DFT results

Calculations on CsNaV2O6 (C2/c) with r²SCAN yield an electron effective mass at 2° from the c axis of 1.7 m0, an electron mass parallel to the b-axis of 10 m0 and an electron mass in a direction 2° away from the perpendicular to the b–c plane of 42 m0.